Simulation summary

Formula, Case, Theory, Remark, Result
clean (0001) surface of ruthenium, "surface Ru atom (bonded to 9 Ru, and to Cl and Ta of the adsorbate; level with the adsorbate-free surface's top heavy atom) beside the adsorbed product of the step TaCl5 → TaCl4* + Cl*, coverage 0.99 per nm²", r2SCAN ΔSCF on r2SCAN+rVV10 geometries, "its lab check passed, but had no case like this; the product may have lower forms", "Ru 3d5/2 core-level binding energy (CLBE, Fermi-level reference, aligned to one measured peak) 279.74 eV; ΔBE(Ru 3d5/2) vs. the substrate peak -0.26 eV; Ru 3d5/2 core-level shift excluding final-state screening, relative to the same line of the substrate -0.21 eV; final-state relaxation term in BE(Ru 3d5/2) − BE(substrate Ru 3d5/2) -0.05 eV"
bare RuAl(110), "surface Ru atom (bonded to H, 6 Al and 4 Ru; level with the adsorbate-free surface's top heavy atom) beside intact adsorbed HfCp(NMe2)3, coverage 1.00 per nm²", PBEsol ΔSCF on r2SCAN+rVV10 geometries, "its lab check passed, but had no case like this; partly dissociated, with a bond stretched by over 18%; its calibration, in a metal, may not carry over; at best metastable, as a reacted form is lower", "Ru 3d5/2 core-level binding energy (CLBE, Fermi-level reference, aligned to one measured peak) 278.55 eV"